DFT results

formula & system & theory & remark & diagonal element of the isotropic on-site force-constant matrix of Rh [eV/Å²] \\
\hline
cubic diamond (carbon) & rhodium substitutional, q = +1 & DFT-HSE06 & from a small supercell, whose images affect the defect strongly & 45.6 \\
MgO (magnesium monoxide) & rhodium replacing magnesium, q = +1 & DFT-PBEsol & - & 31.6 \\